First-principles data

Formula & Space group & System & Method & Mean-field ordering temperature by the fit to orders in HSE06 [K] & Curie-Weiss temperature by the fit to orders in HSE06 [K] & Magnon bandwidth by the fit to orders in HSE06 [meV] \\
\hline
vanadium(III) fluoride & R-3c & transition: either & HSE06 fit to orders & 23 & 5 & 9 \\